{"formula": "CuAl2-type In2Cu", "xc": "WC", "density of electronic states g(E) within roughly 0.4 eV on either side of the Fermi level [states/eV per atom]": 0.371}
{"formula": "CuInTe2", "sg": "R3m", "case": "neutral In vacancy, 28-atom cell", "xc": "GGA-PBEsol", "density of electronic states g(E) within roughly 0.4 eV on either side of the Fermi level [states/eV per atom]": 0.357}
{"formula": "Co2ZrSi2", "sg": "I4/mmm", "case": "Be substituting for Co, 1 in 10", "xc": "GGA-PBEsol", "density of electronic states g(E) within roughly 0.4 eV on either side of the Fermi level [states/eV per atom]": 0.561}
{"formula": "Ti4AuN3", "sg": "P63/mmc", "xc": "HSE12s", "density of electronic states g(E) within roughly 0.4 eV on either side of the Fermi level [states/eV per atom]": 0.315}
{"formula": "antiperovskite Cr3PtN", "xc": "SCAN+rVV10", "remark": "not the ground state; doubtful", "density of electronic states g(E) within roughly 0.4 eV on either side of the Fermi level [states/eV per atom]": 1.206}
{"formula": "TaCr2", "sg": "Fd-3m", "xc": "HISS+SOC", "density of electronic states g(E) within roughly 0.4 eV on either side of the Fermi level [states/eV per atom]": 0.534}
{"formula": "ScSe5", "sg": "Cmcm, No. 63", "case": "substitutional Te impurity at the Se site (Te_{Se}) (3-fold site), 1 in 30", "xc": "r2SCAN+D3(BJ)", "remark": "doubtful", "density of electronic states g(E) within roughly 0.4 eV on either side of the Fermi level [states/eV per atom]": 0.316}
{"formula": "MnAu14Ge", "sg": "Amm2, No. 38", "xc": "LDA", "density of electronic states g(E) within roughly 0.4 eV on either side of the Fermi level [states/eV per atom]": 0.380, "spin polarization near the Fermi level [%]": -12.63, "maximum spin magnetic moment on a single atom [μB]": 4.055}
{"formula": "Sc2Rh5B2Si", "sg": "P4/mbm, No. 127", "case": "substitutional N impurity at the B site (N_{B}), 1 in 8", "xc": "r²SCAN", "density of electronic states g(E) within roughly 0.4 eV on either side of the Fermi level [states/eV per atom]": 0.303}
{"formula": "Ti3Mn5In", "sg": "Imm2, No. 44", "xc": "WC", "density of electronic states g(E) within roughly 0.4 eV on either side of the Fermi level [states/eV per atom]": 0.938}
{"formula": "Y2Ni3TiGe4", "sg": "C222", "case": "Si substituting for Ge (site 1 of 3), 1 in 12", "xc": "r²SCAN", "density of electronic states g(E) within roughly 0.4 eV on either side of the Fermi level [states/eV per atom]": 0.449}
{"formula": "CrMoB2", "sg": "Amm2, No. 38", "xc": "LAK", "density of electronic states g(E) within roughly 0.4 eV on either side of the Fermi level [states/eV per atom]": 0.505}
{"formula": "Co3Ni", "sg": "P-6m2, No. 187", "case": "substitutional Fe impurity at the Co site (Fe_{Co}) (next to 9 Co and 3 Ni), 16.7% Fe", "xc": "WC", "density of electronic states g(E) within roughly 0.4 eV on either side of the Fermi level [states/eV per atom]": 1.054, "spin polarization near the Fermi level [%]": -44.04, "cell spin magnetic moment [μB]": 11.58, "maximum spin magnetic moment on a single atom [μB]": 2.217}
{"formula": "L12 Ni3Fe", "sg": "Pm-3m", "case": "Ca substituting for Fe, 1 in 8", "xc": "r²SCAN", "density of electronic states g(E) within roughly 0.4 eV on either side of the Fermi level [states/eV per atom]": 0.562, "spin polarization near the Fermi level [%]": -53.07, "cell spin magnetic moment [μB]": 37.45, "maximum spin magnetic moment on a single atom [μB]": 3.177}
{"formula": "V8Ni", "sg": "I4/mmm, No. 139", "xc": "r2SCAN-L", "density of electronic states g(E) within roughly 0.4 eV on either side of the Fermi level [states/eV per atom]": 1.212}
{"formula": "NbCo4Al", "sg": "F-43m, No. 216", "case": "substitutional vanadium impurity at the Nb site, 1 in 4", "xc": "LDA", "density of electronic states g(E) within roughly 0.4 eV on either side of the Fermi level [states/eV per atom]": 1.221, "cell spin magnetic moment [μB]": 0.000, "maximum spin magnetic moment on a single atom [μB]": 0.000}